DFT results

Q: What does r²SCAN-D4/SMD//B3LYP-D4 give for the aqueous cleavage of the Si-O bond of Si(OH)F2-OSiH3 (a cluster model of SiO2) by HF (3 further explicit waters, etchant at 1 mol/L, associative path) (remark: this method missed its lab check)?
A: The overall free-energy barrier ΔG‡ (25 °C, largest climb from the reactants or any earlier minimum) is 29.0 kJ mol⁻¹ and the log10 of the reaction rate per bond in 1/s from the Eyring equation at 25 °C with 1 M etchant is 7.7.

Q: What does ωB97M-V/SMD//B3LYP-D4 give for the aqueous cleavage of the Si-O bond of Si(OH)3-OSi(OH)3 (a cluster model of SiO2) by OH⁻ (3 further explicit waters, etchant at 1 mol/L, associative path) (remark: this method missed its lab check)?
A: The overall free-energy barrier ΔG‡ (25 °C, largest climb from the reactants or any earlier minimum) is 43.6 kJ mol⁻¹ and the log10 of the reaction rate per bond in 1/s from the Eyring equation at 25 °C with 1 M etchant is 5.2.